Computed values

At the rev-vdW-DF2//r2SCAN+rVV10 level, the reaction Mo(cht)(CO)2* + H2 → MoH(CO)2(cht·H)* on amorphous Al2O3 with 7.2 OH per nm², carrying the product of Mo(cht)(CO)3 → Mo(cht)(CO)2* + CO (1.11 nm² cell) (remark: not checked against measurements; a higher saddle may lie on the way; one patch of a glass that a learned potential made; the slab has a lower form) shows a reaction barrier from the adsorbed state of 1.21 eV and a ΔE‡ relative to the separated reactants of 1.08 eV. At the r2SCAN+rVV10 level, the reaction AsH3(g) → AsH2* + H* (dissociative adsorption) at the two atoms of one dimer (bare Si and bare Si) on Si(001)-(2×1):Cl surface, apart from the reacting sites (2.36 nm² cell) (remark: this method missed its lab check on barriers) shows an energy barrier measured from the adsorbed state of 0.53 eV, a ΔE_TS with reactants at infinite separation as reference of -0.64 eV and a reverse activation energy of 2.03 eV. At the HSE06-D3(BJ)//r2SCAN+rVV10 level, the etch step (*O)3SiF + HCl(g) → (*O)2SiClF + *OH (HCl breaking the Si-O back bond) on amorphous SiO2 with 4.1 OH per nm² (at a site where one Si atom starts bonded to F at 1.59, O at 1.60, O at 1.63, O at 1.63 Å, 1.45 nm² cell) (remark: r2SCAN+rVV10 missed its lab check on barriers; one patch of a glass that a learned potential made; one site of one small amorphous model; the reference surface relaxed to a lower form; the surface is metastable, as it has a lower form) shows an energy barrier from the adsorbed state of 1.44 eV, a saddle-point energy relative to the separated reactants of 0.98 eV and a reverse activation energy of 1.53 eV. According to RPBE//r2SCAN+rVV10, the etch step (*Ge)(*GeH)(*Si)SiF + HF(g) → (*GeH)(*Si)SiF2 + *GeH (HF breaking the Si-Ge back bond) on Si0.5Ge0.5(100)-(2×1), with one H on each dimer atom (at the Si that starts bonded to F at 1.61, Si at 2.36, Ge at 2.39 and Ge at 2.46 Å, whose 2.39 Å bond breaks, 1.22 nm² cell) (remark: r2SCAN+rVV10 missed its lab check on barriers; one random arrangement of the alloy) has an activation energy E_a with respect to the adsorbed reactant state of 1.49 eV, a saddle-point energy relative to the separated-reactant asymptote of 1.42 eV and a reverse activation energy of 1.59 eV.